Calculated properties

1. Mg3Pd [P63/mmc], (11-20) surface, 6.9 Å film: r²SCAN mean distance to the nearest neighbour 2.660 Å, distance between the film's outermost nuclei 4.965 Å, shortest distance between two atoms 2.534 Å
2. BiFO₂Pb [No. 11]: HSE06 calculated widest gap near the Fermi level 3.250 eV, calculated gap between filled and empty levels 3.250 eV
3. Al₄Mo(101) [No. 87], 12.4 Å film: optB88-vdW density of states within about 0.2 eV of the Fermi level 0.537 states/eV per atom
4. La₃Sb₂Sn [No. 71]: HSE06 density of states within about 0.4 eV of the Fermi level 0.458 states/eV per atom